First-principles data

When In5Au6 in C2/m, monoclinic (-4.5% uniaxial strain along [100], other dimensions held) is calculated with SevenNet-l3i5 (machine-learned potential) (remark: doubtful: it relaxed to a cell whose proportions differ from the given one's by over 8%), the strain energy E_s is 14.72 meV/atom and the uniaxial normal stress (compression negative) is -5.013 GPa. We ran PET-OMat-S (machine-learned potential) on NbNi4Al in F-43m and found that its polycrystalline longitudinal sound velocity is 6.141 km s⁻¹, its polycrystalline shear wave velocity is 3.096 km s⁻¹ and its Debye temperature from elastic constants is 446.0 K. When Fe2B in I4/mcm (+2.4% biaxial strain in the (001) plane) is calculated with PBEsol+DMFT, the highest long-lived on-site d-electron moment in the paramagnetic (PM) phase is 0.996 Bohr magnetons, the max. d-shell μ_inst is 1.989 Bohr magnetons and the quasiparticle mass renormalization is 2.352. We ran TM on Zn2Ni4TiGe in Immm, orthorhombic and found that its electronic DOS in a window of about ±0.4 eV centered on the Fermi energy is 0.540 states/eV per atom. When RbSeO2F in P2_1/m, monoclinic (+1.6% biaxial strain in the (001) plane, other dimensions held) is calculated with DFT (r2SCAN), the computed minimum direct energy gap is 3.880 eV. When VNi7 in Fm-3m is calculated with DFT (PBEsol), the heat of formation is -0.08 eV per atom. When Hg6S4SeTe in P3m1, trigonal (-1% uniaxial strain along [11-20]) is calculated with PBE0 (remark: doubtful), the computed minimum direct energy gap is 0.791 eV. We ran DFT (r2SCAN) on simple cubic barium bismuth oxide (at 1.5 GPa) (remark: doubtful: the cells may differ in a second way, such as a distortion that only some of them made, so their differences needn't come from the stated change) and found that its electronic DOS in a window of about ±0.4 eV centered on the Fermi energy is 0.131 states/eV per atom.